We ran DFT-r2SCAN on MnAl$_{3}$ in I4/mmm and found that its bulk elastic modulus is 80 GPa.